{"formula": "bilayer of GaSe-type GaInS2 (S-In-Ga-S from the bottom) on GaSe in AbbA CaaC stacking", "case": "registry given bottom first, anions in caps, strained to a shared lattice constant a", "xc": "DFT-LDA", "remark": "not checked against measurements", "energy of the valence band top measured from the vacuum level above [eV]": -5.545, "conduction band minimum relative to the top vacuum level [eV]": -4.356}
{"formula": "a bilayer of WSiGeN4 (N-Si-N-W-N-Ge-N from the bottom) on WSi2N4 in AbBcBbA BaAcAaB stacking", "case": "sites lettered from the bottom, anions in capitals, strained to a common lattice", "xc": "rev-vdW-DF2", "remark": "not checked against measurements", "energy of the valence band top measured from the vacuum level above [eV]": -5.775, "conduction band minimum relative to the top vacuum level [eV]": -3.954}
{"formula": "vdW heterobilayer (top layer MgCl2, bottom layer PtSe2, 0° twist, AbC BcA stacking)", "case": "registry given bottom first, anions in caps, strained to a shared lattice constant a", "xc": "optB86b-vdW", "remark": "not checked against measurements", "energy of the valence band top measured from the vacuum level above [eV]": -5.598, "conduction band minimum relative to the top vacuum level [eV]": -4.301}